Relaxed structures from a DFT study of a Si vacancy near the interface of Al2O3 on Si(001)

They can include metastable forms and reference structures, such as a clean host or a free molecule. Learned potentials proposed many of the starting structures, and made any amorphous part.

A periodic cell (Al54H4O93Si103, charge +2), relaxed in HSE06:
254
Lattice="10.8885 0 0 0 10.8885 0 0.0498 0.3116 31.9149" pbc="T T T"
O 3.849 7.077 0.058
Si 7.884 2.04 0.327
O 9.466 1.784 0.416
O 0.841 4.227 0.494
Si 4.994 5.967 0.491
Si 5.907 10.324 0.486
Si 10.579 0.575 0.718
Si 2.269 3.364 0.749
Si 7.741 8.809 0.675
Si 2.822 8.129 0.805
Si 0.011 4.832 1.815
O 9.259 5.084 1.768
Si 6.716 7.037 1.8
Si 1.464 1.543 1.947
Si 9.504 9.746 1.917
Si 6.576 1.286 1.996
Si 3.975 4.429 1.97
Si 4.207 9.585 2.001
Si 1.278 6.866 2.131
Si 8.262 5.722 2.981
Si 2.867 0.182 3.237
Si 5.393 2.966 3.197
Si 8.238 0.252 3.345
Si 0.027 8.424 3.306
Si 0.276 3.018 3.361
Si 5.58 8.348 3.397
Si 2.811 5.74 3.509
Si 6.945 4.3 4.44
Si 4.147 1.58 4.645
Si 9.626 1.696 4.606
Si 9.551 7 4.578
Si 1.451 9.773 4.612
Si 6.932 9.733 4.715
Si 1.55 4.285 4.833
Si 4.213 7.067 4.776
Si 0.098 0.276 5.944
Si 5.529 0.224 6.007
Si 8.224 2.989 5.954
Si 5.617 5.63 5.953
Si 0.059 5.671 5.996
Si 8.272 8.347 6.033
Si 2.787 8.423 6.031
Si 2.873 2.9 6.117
Si 6.903 1.598 7.347
Si 9.657 9.764 7.317
Si 1.437 1.561 7.399
Si 4.259 4.3 7.364
Si 9.588 4.318 7.355
Si 1.436 7.032 7.361
Si 6.902 6.996 7.38
Si 4.154 9.764 7.381
Si 8.281 0.216 8.686
Si 0.058 2.938 8.716
Si 5.564 2.949 8.737
Si 2.84 5.655 8.682
Si 8.264 5.663 8.746
Si 0.1 8.415 8.71
Si 5.519 8.372 8.711
Si 2.792 0.203 8.753
Si 1.456 4.299 10.036
Si 6.914 9.737 10.045
Si 4.171 1.583 10.054
Si 9.607 1.567 10.104
Si 6.914 4.295 10.104
Si 4.175 7.004 10.087
Si 9.623 7.064 10.062
Si 1.438 9.732 10.122
Si 5.566 0.239 11.377
Si 2.787 2.912 11.401
Si 0.101 5.686 11.373
Si 2.802 8.349 11.446
Si 8.252 8.385 11.447
Si 0.068 0.2 11.488
Si 8.226 2.914 11.468
Si 5.577 5.671 11.455
Si 4.205 4.237 12.707
Si 9.595 4.355 12.711
Si 4.226 9.748 12.687
Si 1.444 1.576 12.822
Si 1.426 6.989 12.803
Si 6.866 1.543 12.855
Si 6.943 7.024 12.863
Si 9.559 9.742 12.861
Si 2.866 5.573 14.023
Si 2.893 0.16 14.077
Si 10.879 2.997 14.064
Si 5.563 8.472 14.114
Si 5.485 2.921 14.185
Si 8.316 5.625 14.228
Si 0.023 8.331 14.172
Si 8.183 0.198 14.282
Si 4.193 7.017 15.282
Si 1.479 4.243 15.363
Si 1.48 9.712 15.375
Si 9.531 1.704 15.523
Si 6.877 4.248 15.547
Si 4.129 1.535 15.578
Si 9.63 6.998 15.684
Si 6.803 9.731 15.722
Si 0.503 0.653 16.398
Si 2.173 2.338 16.573
Si 2.7 8.168 16.631
Si 0.543 5.85 16.746
Si 5.744 5.957 16.661
Si 7.986 2.756 17.048
Si 8.012 8.154 17.032
Si 5.617 0.471 17.091
O 1.598 7.05 17.18
O 6.887 6.971 17.318
O 6.99 1.415 17.524
H 0.195 0.401 17.843
H 4.97 5.403 17.789
O 3.599 8.744 17.832
O 2.119 2.395 18.248
O 0.442 5.074 18.194
O 8.561 8.799 18.407
O 8.317 3.345 18.497
O 5.211 0.414 18.738
Al 1.587 0.871 19.272
Al 1.015 3.644 19.254
O 1.476 10.05 19.314
Al 7.032 0.914 19.401
Al 3.718 8.28 19.478
O 8.793 0.632 19.64
O 2.449 4.676 19.655
Al 1.136 6.074 19.718
O 5.413 7.611 19.676
O 0.36 2.058 19.811
O 5.39 4.708 19.86
O 7.907 5.606 19.871
Al 8.668 9.665 19.939
O 2.236 7.486 20.03
Al 7.644 3.772 20.135
Al 6.251 6.15 20.068
O 10.677 7.247 20.088
O 6.584 2.309 20.334
O 6.925 10.191 20.319
Al 4.437 0.241 20.403
Al 0.849 8.79 20.358
O 2.874 1.053 20.52
O 0.188 4.73 20.536
Al 3.876 4.429 20.584
Al 9.816 1.596 20.697
Al 9.112 6.643 20.671
O 4.283 9.435 20.703
Al 6.019 8.773 20.949
O 10.18 9.666 20.868
O 8.095 8.126 21.077
O 9.059 3.146 21.198
O 4.105 3.033 21.638
O 6.16 6.567 21.835
O 5.229 0.73 21.928
Al 2.763 1.94 22.038
O 3.411 5.482 22.044
Al 5.834 2.491 22.065
O 6.913 4.046 22.102
Al 10.388 4.496 22.108
O 1.388 9.173 22.145
O 10.483 0.943 22.213
O 9.057 5.742 22.239
O 1.473 3.173 22.348
Al 10.686 10.018 22.565
O 6.247 9.144 22.729
Al 4.699 6.402 22.763
O 7.35 1.679 22.945
Al 8.218 8.463 22.857
Al 6.671 10.945 22.932
Al 8.296 3.136 22.979
Al 2.153 4.67 22.988
O 0.708 5.638 23.023
Al 7.235 5.582 23.101
O 4.036 7.895 23.272
O 9.999 8.321 23.256
O 8.378 10.217 23.328
O 2.01 1.045 23.373
Al 0.405 1.996 23.45
Al 2.458 8.628 23.377
O 10.043 3.282 23.453
O 5.173 2.648 23.971
O 5.479 5.514 24.032
Al 10.915 6.984 23.95
O 7.672 7.193 23.964
Al 4.993 9.15 24.241
O 7.966 4.373 24.342
O 0.046 10.637 24.392
O 2.9 4.083 24.468
O 3.196 9.757 24.549
O 5.701 10.797 24.498
O 1.517 7.75 24.614
Al 4.699 4.141 24.696
Al 9.222 10.483 24.862
Al 4.853 1.318 25.044
Al 1.975 11.055 24.956
O 10.329 6.13 25.383
O 0.604 2.316 25.515
O 3.168 1.438 25.583
Al 8.888 5.117 25.597
Al 7.375 7.732 25.601
O 5.699 8.294 25.682
O 8.827 1.044 25.868
Al 2.241 3.061 25.869
O 8.402 9.229 25.858
Al 2.011 8.269 26.269
O 7.742 6.178 26.398
O 5.736 1.794 26.516
O 4.546 4.216 26.47
O 1.521 10.034 26.494
Al 9.908 2.367 26.714
O 1.949 4.825 26.721
O 3.489 7.342 26.792
Al 7.355 1.294 26.911
O 9.868 4.231 26.883
Al 0.38 5.691 26.911
Al 3.621 5.612 27.169
O 0.828 7.424 27.297
Al 5.165 8.033 27.441
Al 8.196 9.535 27.616
O 8.166 2.554 27.725
O 2.795 2.727 27.661
Al 4.747 2.744 27.682
Al 0.472 10.62 27.782
O 7.179 8.17 27.906
O 10.697 1.373 28.019
O 9.936 9.558 28.009
O 5.556 6.344 28.147
Al 7.539 6.452 28.138
O 7.12 10.869 28.079
O 4.706 9.375 28.37
O 9.424 6.673 28.475
Al 10.617 7.936 28.6
Al 1.959 4.098 28.69
O 0.529 5.108 28.72
O 4.401 1.25 28.802
Al 2.674 1.416 28.918
O 5.762 3.575 28.871
Al 9.683 4.886 28.933
O 3.431 5.055 28.891
O 7.879 5.014 29.119
Al 5.468 10.707 29.095
O 1.721 10.823 29.069
Al 7.572 3.285 29.239
Al 5.143 5.153 29.431
O 1.574 2.625 29.718
O 9.639 3.299 29.716
Al 10.795 2.013 29.758
O 0.367 8.535 30.032
Al 1.126 9.948 30.545
O 7.339 2.567 30.817
O 5.713 10.805 30.812
O 0.082 0.582 30.969
O 5.531 5.585 31.031
H 8.217 8.786 31.194
H 2.957 3.456 31.349
O 2.236 9.591 31.769

A periodic cell (Al54H4O93Si103, charge +2), relaxed in HSE06:
254
Lattice="10.8885 0 0 0 10.8885 0 0.0498 0.3116 31.9149" pbc="T T T"
O 3.912 7.011 0.12
O 1.153 4.025 0.333
Si 8.522 2.777 0.425
Si 5.05 5.897 0.5
Si 6.039 10.511 0.485
Si 10.706 0.486 0.661
Si 2.515 3.129 0.721
Si 7.776 8.858 0.656
O 9.362 4.177 0.782
Si 2.889 8.094 0.797
Si 10.878 4.529 1.41
Si 6.782 7.032 1.742
Si 6.995 1.509 1.799
Si 1.19 6.747 1.934
Si 9.525 9.763 1.913
Si 1.521 1.456 1.986
Si 4.081 4.334 1.965
Si 4.305 9.607 1.959
Si 5.537 2.88 3.127
Si 0.045 8.353 3.207
Si 2.917 0.1 3.276
Si 8.259 0.254 3.331
Si 0.244 2.995 3.279
Si 2.757 5.669 3.368
Si 7.927 5.941 3.431
Si 5.598 8.322 3.414
Si 4.212 1.556 4.597
Si 9.637 1.673 4.588
Si 6.834 4.236 4.579
Si 9.601 7.052 4.641
Si 1.45 9.694 4.586
Si 4.148 7.015 4.691
Si 6.947 9.738 4.699
Si 1.515 4.27 4.753
Si 0.113 0.245 5.914
Si 5.541 0.21 6.006
Si 2.872 2.884 6.033
Si 8.256 2.965 5.982
Si 0.074 5.643 6.005
Si 5.513 5.64 6.002
Si 2.785 8.379 6.014
Si 8.261 8.388 6.071
Si 9.673 9.778 7.335
Si 1.462 1.538 7.352
Si 6.912 1.577 7.354
Si 4.197 4.264 7.377
Si 9.601 4.304 7.368
Si 1.443 7.01 7.368
Si 6.887 6.99 7.37
Si 4.161 9.734 7.357
Si 2.802 0.183 8.727
Si 8.286 0.212 8.704
Si 0.083 2.909 8.697
Si 5.555 2.933 8.725
Si 2.822 5.637 8.706
Si 8.257 5.652 8.736
Si 0.107 8.404 8.707
Si 5.519 8.365 8.715
Si 4.171 1.563 10.043
Si 1.447 4.276 10.045
Si 6.916 9.727 10.047
Si 9.623 1.563 10.104
Si 6.906 4.285 10.091
Si 4.177 6.991 10.087
Si 9.617 7.057 10.052
Si 1.448 9.726 10.111
Si 5.568 0.232 11.372
Si 2.792 2.896 11.395
Si 0.092 5.676 11.366
Si 2.806 8.342 11.44
Si 8.255 8.378 11.445
Si 0.079 0.191 11.484
Si 8.23 2.912 11.457
Si 5.581 5.663 11.453
Si 4.205 4.229 12.7
Si 9.59 4.353 12.709
Si 4.231 9.74 12.681
Si 6.872 1.538 12.843
Si 1.451 1.568 12.819
Si 1.424 6.981 12.792
Si 6.948 7.018 12.859
Si 9.566 9.735 12.855
Si 2.866 5.57 14.015
Si 2.901 0.153 14.07
Si 10.886 2.995 14.054
Si 5.57 8.469 14.106
Si 5.488 2.916 14.172
Si 8.319 5.625 14.228
Si 0.027 8.322 14.167
Si 8.193 0.198 14.272
Si 4.191 7.022 15.272
Si 1.481 4.24 15.359
Si 1.48 9.713 15.362
Si 9.538 1.71 15.511
Si 6.874 4.249 15.531
Si 4.138 1.529 15.565
Si 9.636 6.994 15.687
Si 6.816 9.73 15.709
Si 0.502 0.65 16.389
Si 2.18 2.332 16.561
Si 5.741 5.958 16.645
Si 2.699 8.175 16.625
Si 0.548 5.845 16.753
Si 7.989 2.771 17.033
Si 8.016 8.155 17.033
Si 5.64 0.473 17.073
O 1.602 7.052 17.157
O 6.889 6.97 17.289
O 7.011 1.42 17.493
H 0.194 0.378 17.825
H 4.967 5.398 17.768
O 3.593 8.759 17.822
O 2.144 2.395 18.225
O 0.45 5.079 18.198
O 8.55 8.805 18.407
O 8.307 3.377 18.471
O 5.245 0.403 18.707
Al 1.614 0.878 19.282
Al 1.06 3.651 19.255
O 1.446 10.064 19.322
Al 7.06 0.924 19.385
Al 3.73 8.291 19.471
O 8.815 0.639 19.616
O 2.498 4.694 19.608
O 5.431 7.629 19.634
Al 1.161 6.085 19.73
O 0.379 2.069 19.776
O 5.432 4.713 19.82
O 7.925 5.64 19.86
Al 8.669 9.68 19.945
Al 6.263 6.171 20.046
O 2.243 7.507 20.02
Al 7.636 3.8 20.125
O 10.686 7.248 20.093
O 6.595 2.314 20.306
O 6.928 10.216 20.325
Al 4.488 0.239 20.384
Al 0.841 8.808 20.388
O 2.939 1.07 20.463
Al 3.917 4.441 20.559
O 0.265 4.721 20.554
Al 9.841 1.61 20.678
Al 9.112 6.681 20.681
O 4.306 9.44 20.689
O 10.155 9.662 20.895
Al 6.041 8.764 20.95
O 8.075 8.15 21.08
O 9.074 3.163 21.157
O 4.151 3.053 21.617
O 6.138 6.6 21.806
O 5.226 0.753 21.929
Al 2.856 1.893 22.027
Al 5.866 2.509 22.044
O 3.429 5.514 21.995
O 6.937 4.066 22.053
Al 10.396 4.506 22.097
O 10.525 0.954 22.174
O 9.076 5.757 22.228
O 1.363 9.182 22.159
O 1.564 3.124 22.332
Al 10.659 10.038 22.607
O 6.244 9.156 22.727
Al 4.679 6.46 22.752
O 7.378 1.679 22.901
Al 2.187 4.66 22.935
Al 8.211 8.499 22.875
Al 6.671 10.949 22.928
Al 8.33 3.138 22.952
O 0.725 5.612 23.024
Al 7.235 5.597 23.074
O 9.979 8.291 23.244
O 2.122 0.9 23.277
O 3.998 7.959 23.264
Al 0.483 1.991 23.411
O 10.08 3.277 23.409
Al 2.402 8.675 23.427
O 8.35 10.237 23.41
Al 10.881 6.944 23.94
O 7.656 7.201 23.936
O 5.275 2.702 23.953
O 5.493 5.575 24.011
O 7.957 4.376 24.288
Al 4.951 9.169 24.277
O 2.996 4.127 24.392
O 10.835 10.669 24.381
O 5.678 10.807 24.484
O 1.455 7.738 24.611
Al 4.76 4.182 24.682
O 3.11 9.677 24.762
Al 1.911 0.397 25.014
Al 4.936 1.378 25.016
Al 9.167 10.564 24.973
O 0.956 2.131 25.216
O 10.334 6.014 25.406
O 3.311 1.492 25.589
Al 8.85 5.025 25.609
Al 7.348 7.723 25.567
O 5.684 8.321 25.69
Al 2.344 3.101 25.771
O 8.382 9.195 25.892
O 8.728 0.994 26.198
Al 2.068 8.476 26.163
O 7.704 6.165 26.352
O 5.734 1.847 26.531
O 4.531 4.209 26.468
O 1.416 10.185 26.484
O 2.008 4.884 26.584
O 3.46 7.402 26.745
Al 0.575 5.89 26.8
O 9.481 4.048 26.953
Al 7.203 1.17 27.076
Al 3.629 5.671 27.135
O 0.846 7.585 27.239
Al 5.107 8.056 27.442
Al 9.437 2.411 27.641
Al 8.141 9.466 27.645
Al 4.661 2.734 27.669
O 2.708 2.752 27.65
Al 0.394 10.6 27.833
O 7.074 8.124 27.925
O 5.414 6.313 28.084
Al 7.466 6.434 28.084
O 9.867 9.519 28.094
O 6.958 10.696 28.126
O 7.77 2.308 28.241
O 10.607 1.264 28.287
O 9.353 6.7 28.445
O 0.465 5.145 28.483
O 4.598 9.29 28.499
Al 10.601 7.916 28.587
Al 1.868 4.088 28.652
Al 9.597 4.897 28.703
O 4.34 1.219 28.76
Al 2.609 1.409 28.894
O 3.262 5.151 28.876
O 5.487 3.61 29.012
O 7.794 4.995 29.023
O 1.767 10.757 29.018
Al 5.373 10.658 29.14
O 9.781 3.273 29.396
Al 4.933 5.245 29.44
Al 7.2 3.422 29.475
O 1.568 2.632 29.768
Al 10.798 1.99 30.041
O 0.456 8.416 30.015
Al 1.284 9.814 30.466
O 5.748 10.931 30.824
O 0.312 0.38 31.016
O 5.54 5.612 30.988
O 7.553 3.2 31.131
H 8.258 8.767 31.199
H 3.275 3.027 31.402
O 2.42 9.521 31.681
O 9.862 2.073 31.86

A periodic cell (Al54H4O93Si103, charge +1, net moment 1 μB), relaxed in HSE06:
254
Lattice="10.8885 0 0 0 10.8885 0 0.0498 0.3116 31.9149" pbc="T T T"
O 3.959 7.022 0.147
O 1.162 4.042 0.337
Si 8.528 2.757 0.411
Si 5.108 5.914 0.53
Si 6.041 10.506 0.501
Si 10.711 0.46 0.678
Si 2.52 3.147 0.738
O 9.393 4.15 0.681
Si 7.758 8.828 0.675
Si 2.916 8.096 0.807
Si 10.86 4.541 1.405
Si 7.003 1.509 1.809
Si 6.819 7.009 1.824
Si 1.199 6.752 1.936
Si 9.523 9.741 1.918
Si 1.514 1.469 1.988
Si 4.107 4.339 1.972
Si 4.298 9.631 1.976
Si 5.569 2.898 3.15
Si 0.051 8.344 3.227
Si 2.916 0.123 3.275
Si 8.269 0.25 3.335
Si 0.231 3.008 3.263
Si 8.197 5.739 3.26
Si 2.771 5.675 3.367
Si 5.599 8.325 3.378
Si 4.224 1.57 4.595
Si 9.643 1.678 4.587
Si 6.888 4.285 4.558
Si 9.586 7.039 4.637
Si 1.457 9.703 4.582
Si 1.514 4.278 4.741
Si 4.165 7.026 4.685
Si 6.943 9.729 4.691
Si 0.12 0.251 5.911
Si 5.55 0.212 5.998
Si 2.877 2.897 6.024
Si 8.253 2.972 5.968
Si 5.538 5.631 5.972
Si 0.081 5.662 5.992
Si 2.795 8.383 6.007
Si 8.282 8.385 6.052
Si 1.469 1.549 7.345
Si 6.918 1.585 7.346
Si 9.666 9.788 7.326
Si 4.206 4.287 7.359
Si 9.611 4.308 7.353
Si 1.449 7.017 7.362
Si 6.892 6.997 7.352
Si 4.166 9.741 7.351
Si 2.807 0.192 8.72
Si 8.291 0.223 8.699
Si 0.088 2.92 8.69
Si 5.555 2.945 8.71
Si 2.829 5.646 8.699
Si 8.262 5.66 8.719
Si 0.107 8.413 8.695
Si 5.528 8.368 8.702
Si 4.177 1.573 10.035
Si 1.453 4.286 10.038
Si 9.621 7.062 10.042
Si 6.92 9.733 10.038
Si 9.626 1.574 10.098
Si 6.911 4.294 10.078
Si 4.184 7.001 10.079
Si 1.449 9.733 10.101
Si 5.573 0.239 11.364
Si 2.797 2.905 11.389
Si 8.233 2.923 11.449
Si 0.095 5.683 11.36
Si 5.586 5.67 11.444
Si 2.809 8.351 11.431
Si 8.259 8.383 11.436
Si 0.082 0.199 11.476
Si 4.21 4.238 12.694
Si 9.593 4.361 12.705
Si 4.233 9.749 12.674
Si 6.877 1.546 12.836
Si 1.454 1.576 12.813
Si 1.428 6.99 12.785
Si 9.57 9.742 12.847
Si 6.951 7.024 12.852
Si 10.888 3.002 14.05
Si 2.869 5.578 14.009
Si 2.903 0.16 14.065
Si 5.572 8.475 14.1
Si 5.493 2.922 14.167
Si 8.321 5.632 14.224
Si 0.029 8.329 14.161
Si 8.197 0.205 14.266
Si 4.195 7.028 15.269
Si 1.483 4.248 15.355
Si 1.484 9.717 15.359
Si 9.541 1.715 15.51
Si 6.878 4.255 15.53
Si 4.141 1.537 15.561
Si 9.638 7.001 15.683
Si 6.818 9.736 15.703
Si 0.511 0.658 16.383
Si 2.184 2.341 16.557
Si 5.743 5.963 16.644
Si 2.701 8.178 16.623
Si 0.549 5.851 16.749
Si 7.992 2.775 17.032
Si 8.017 8.16 17.028
Si 5.64 0.478 17.066
O 1.604 7.055 17.162
O 6.889 6.976 17.293
O 7.01 1.424 17.497
H 0.207 0.391 17.823
H 4.967 5.409 17.77
O 3.588 8.761 17.827
O 2.141 2.401 18.226
O 0.449 5.084 18.198
O 8.55 8.805 18.408
O 8.306 3.376 18.476
O 5.243 0.408 18.706
Al 1.606 0.88 19.273
Al 1.057 3.653 19.25
O 1.438 10.066 19.331
Al 7.055 0.925 19.381
Al 3.722 8.289 19.473
O 8.81 0.638 19.618
O 2.492 4.696 19.614
O 5.421 7.624 19.646
Al 1.153 6.085 19.731
O 0.371 2.072 19.771
O 5.425 4.71 19.828
O 7.919 5.637 19.867
Al 8.663 9.678 19.944
O 2.235 7.507 20.026
Al 7.635 3.796 20.128
Al 6.257 6.168 20.056
O 10.679 7.246 20.101
O 6.591 2.312 20.309
O 6.923 10.214 20.32
Al 4.48 0.243 20.378
Al 0.834 8.807 20.393
O 2.93 1.072 20.461
Al 3.909 4.439 20.566
O 0.258 4.719 20.554
Al 9.837 1.61 20.677
Al 9.105 6.679 20.689
O 4.299 9.444 20.685
Al 6.033 8.769 20.949
O 10.145 9.657 20.898
O 8.065 8.145 21.085
O 9.069 3.161 21.162
O 4.144 3.05 21.622
O 6.132 6.589 21.816
O 5.221 0.75 21.925
Al 2.847 1.889 22.029
Al 5.86 2.506 22.048
O 3.422 5.51 22.002
O 6.932 4.06 22.061
Al 10.391 4.498 22.099
O 10.522 0.952 22.17
O 9.071 5.752 22.234
O 1.352 9.181 22.163
O 1.554 3.12 22.335
Al 10.645 10.035 22.609
O 6.234 9.153 22.727
Al 4.672 6.456 22.76
O 7.372 1.674 22.903
Al 2.179 4.654 22.94
Al 8.199 8.491 22.881
Al 6.662 10.945 22.931
Al 8.323 3.133 22.959
O 0.718 5.606 23.028
Al 7.226 5.591 23.084
O 9.969 8.284 23.245
O 2.119 0.898 23.283
O 3.987 7.957 23.264
Al 0.475 1.982 23.419
O 10.074 3.269 23.413
Al 2.392 8.675 23.431
O 8.341 10.231 23.405
Al 10.87 6.938 23.945
O 7.645 7.195 23.946
O 5.269 2.697 23.958
O 5.483 5.569 24.019
O 7.952 4.369 24.295
Al 4.939 9.167 24.28
O 2.989 4.115 24.392
O 10.821 10.671 24.376
O 5.666 10.805 24.483
O 1.444 7.737 24.611
Al 4.749 4.175 24.69
O 3.102 9.676 24.763
Al 1.91 0.397 25.025
Al 4.931 1.376 25.027
Al 9.154 10.558 24.975
O 0.954 2.127 25.221
O 10.321 6.008 25.408
O 3.306 1.492 25.602
Al 8.841 5.015 25.621
Al 7.336 7.714 25.582
O 5.67 8.313 25.687
Al 2.335 3.105 25.787
O 8.374 9.184 25.885
O 8.709 0.975 26.19
Al 2.051 8.468 26.17
O 7.689 6.148 26.359
O 5.73 1.85 26.538
O 4.515 4.205 26.472
O 1.4 10.178 26.484
O 1.998 4.886 26.573
Al 0.559 5.874 26.807
O 3.447 7.4 26.751
O 9.488 4.05 26.965
Al 7.203 1.174 27.082
Al 3.612 5.666 27.148
O 0.83 7.573 27.232
Al 5.096 8.053 27.445
Al 8.133 9.468 27.638
Al 9.442 2.43 27.695
Al 4.649 2.732 27.68
O 2.695 2.757 27.668
Al 0.388 10.595 27.847
O 7.069 8.118 27.899
O 5.401 6.313 28.095
Al 7.453 6.426 28.092
O 9.857 9.512 28.083
O 6.955 10.696 28.127
O 7.762 2.32 28.242
O 10.59 1.249 28.309
O 9.343 6.696 28.449
O 0.465 5.144 28.496
O 4.599 9.297 28.492
Al 10.59 7.915 28.584
Al 1.857 4.08 28.699
Al 9.594 4.902 28.73
O 4.336 1.218 28.764
Al 2.605 1.406 28.912
O 3.247 5.154 28.887
O 5.468 3.62 29.015
O 7.79 4.988 29.029
O 1.77 10.751 29.012
Al 5.372 10.657 29.157
O 9.796 3.27 29.4
Al 7.174 3.423 29.483
Al 4.916 5.255 29.467
O 1.559 2.619 29.787
O 0.462 8.419 29.995
Al 10.789 1.973 30.082
Al 1.301 9.802 30.47
O 5.754 10.932 30.83
O 0.337 0.358 31.028
O 5.555 5.619 30.997
O 7.55 3.161 31.118
H 8.245 8.78 31.203
H 3.274 3.048 31.411
O 2.465 9.492 31.644
O 9.858 2.031 31.836
